First-principles data

At the HSE06 level, Ru3Ti4W [P4/mmm] shows a volume of 14.7 Å^3/atom.

According to PBEsol, Ca3N2 [P-3m1] (remark: without LO-TO splitting) has a highest Γ-point phonon frequency of 410 cm⁻¹.

At the PBEsol level, GaIr2Sc [Fm-3m] shows a volume of 14.8 Å^3/atom.

At the optB88-vdW level, Au2GeS3 [Cc] shows a formation energy of -0.15 eV/atom.